DFT results

crystal & system & method & shortest bond length from Zn to the ligand's ring N [Å] & longest bond length from Zn to the ligand's ring N [Å] & shortest bond length from Zn to water [Å] & longest bond length from Zn to water [Å] \\
\hline
[Zn(C₁₀H₈N₂)(H₂O)₄]²⁺ dissolved in water & octahedral, singlet, ligand bound by 2 ring N; ligand, in any protonation state: 2,2′-bipyridine & B3LYP-D4/C-PCM with no outer waters & 2.105 & 2.114 & 2.144 & 2.185 \\